Computed values

* Rh segregated at the Σ9 (114)[1-10] symmetric tilt grain boundary in bcc Mo, preferred segregation site, areal solute density 1/0.84 nm⁻²: r2SCAN shortest Rh–Mo interatomic distance involving the solute 2.51 angstrom, Bader charge of the rhodium solute -1.17 e, Rh solute Voronoi volume 14.8 Å^3